DFT results

Al1 C2 V1 (space group P6$_3$mc) by optB88-vdW → calculated minimum direct energy gap 0.853 eV
Ag1 La1 Sb2 (space group P4/nmm) by r²SCAN → density of states within about 0.2 eV of the Fermi energy 0.236 states/eV per atom
Ba6 N2 P1 Sb1 (space group P4/mmm) by GGA-PBEsol → volume per atom 32 Å3/atom
fcc ruthenium by GGA-PBEsol → mean nearest-neighbor separation 2.663 Å, lattice parameter a 3.767 Å, ⟨d⟩ from the Ru site to its 12 NNs 2.663 Å